Crystal	Symmetry	Case	Functional	Remark	Result
AgY2Cd	P4/mmm, tetragonal	-	HSE06 hybrid DFT	-	ΔEf -0.38 eV atom⁻¹
ScK3Cl6	R-3, rhombohedral	+2.4% uniaxial strain parallel to [0001]	HSE06 hybrid DFT	without LO-TO splitting	highest optical phonon frequency at Γ 280 cm^-1
SnPb2SSe2	P-3m1, trigonal	ε_biax = +2% in the (10-10) plane, all other strains zero	PET-MAD-S 1.6 (machine-learned potential)	-	ΔE vs. the undeformed cell 8.037 meV/atom; mean in-plane stress (negative in compression) 2.175 GPa
W2CaBaO8	I-4m2, tetragonal	-	HSE06+BSE	-	binding energy E_bind of the lowest momentum-direct exciton 2.074 eV; EX (lowest bright state) 4.524 eV; n at 589 nm including e–h interaction 1.856
cadmium carbodiimide	C2/m, monoclinic	-	TASK	-	calculated energy band gap 3.48 eV
TiAuGa2	P4/mmm	-	r2SCAN meta-GGA	without LO-TO splitting	highest optical phonon frequency at Γ 250 cm^-1
InRh2Fe	Fm-3m, cubic	-	DFT-LDA	-	magnetic moment per atom 1.02 μ_B/atom
MoW3S3Se5	P3m1, trigonal	ε_biax = +2% in the (0001) plane	OFR2	-	calculated minimum direct energy gap 0.769 eV
InB4N5	Imm2, orthorhombic	P = 4.5 GPa	DFT (PBEsol)	without LO-TO splitting	highest optical phonon frequency at Γ 1129 cm^-1
Sn2Al2Ba	I4/mmm, tetragonal	-	HSE06 hybrid DFT	doubtful: it relaxed to a cell whose proportions differ from the given one's by over 8%	lowest Γ-point phonon frequency excluding acoustic modes (imaginary reported as negative) 53.57 cm^-1
Bi2MgCaRb2	P-4m2, tetragonal	-	SOGGA	-	electron effective mass 0.09 m0
Sr2Ag2PAs	P-6m2	at 3 GPa	r2SCAN meta-GGA	without LO-TO splitting	highest optical phonon frequency at Γ 238 cm^-1